Computed values

| Crystal | Space group | Theory | Remark | Magnetic moment [μ_B/atom] |
|---|---|---|---|---|
| triclinic Ca4K2Si8O21 | P-1 | DFT-r2SCAN | - | 0.00 |
| tetragonal Ta2La2SrN6 | I4/mmm | DFT-r2SCAN | - | 0.00 |
| monoclinic Ru3Sr2O8 | C2/m | r2SCAN+U | - | 0.00 |
| orthorhombic GaV4C2 | Cmcm | DFT-r2SCAN | the magnetic order is undecided | 0.00 |
| Cu2GeTe2Se | Imm2 | DFT-r2SCAN | - | 0.00 |
| K2ZnSiTe4 | C2/c | DFT-r2SCAN | - | 0.00 |
| Ra2HBr2F | P4/nmm | DFT-r2SCAN | - | 0.00 |
| L10 PtCr | - | DFT-r2SCAN | - | 0.00 |
| Fe15GaGe4 | R-3m | DFT-r2SCAN | - | 1.81 |
| Ge(SeO3)2 | P21/c | DFT-r2SCAN | - | 0.00 |
| monoclinic Al2Cu2Te3S | C2 | DFT-r2SCAN | - | 0.00 |
| Cu3VSe2S2 | Cmm2 | DFT-r2SCAN | - | 0.00 |
| orthorhombic NiVGe | Pnma | DFT-r2SCAN | - | 0.00 |
| MnAu | P4/mmm | DFT-r2SCAN | - | 0.00 |
| triclinic Nb2Li6O7 | P-1 | DFT-r2SCAN | - | 0.00 |
| monoclinic Hf3Sr2O8 | C2/m | DFT-HSE06 | - | 0.00 |